Computed values

[HSE] SrLaAgZn (Pm): calculated E_gap = 0.0 eV
[GGA-PBEsol] CsTlZn2P2 (P-3m1): minimum optical phonon frequency ω_min at the Γ point (imaginary modes negative) = 35.77 cm-1
[r²SCAN] TaRh (P4/nmm): V/N = 16 Å³/atom
[DFT-LDA] C5FeO5 (C2/c), at a pressure of 3 GPa (remark: doubtful): directionally averaged hole effective mass (harmonic mean) = 5.388 m_0
[LAK] KHgNO3Cl2 (P63/mmc) (remark: doubtful: it includes the strain energy of another functional's geometry): heat of formation = -0.9 eV/atom
[PET-MAD-S 1.6 (machine-learned potential)] Ag3Al5 (Pmmm): minimum optical phonon frequency ω_min at the Γ point (imaginary modes negative) = 57.47 cm-1
[vdW-DF3-opt1] Ti2Nb3Cu5 (P4/mmm): average DOS within approximately ±0.2 eV of the Fermi level = 0.973 states/eV per atom
[r2SCAN+D3(BJ)] V2TeSe6 (P-31m): average DOS within approximately ±0.2 eV of the Fermi level = 0.988 states/eV per atom, near-E_F spin polarization = 84.92 %, largest local magnetic moment (spin contribution) = 1.586 μB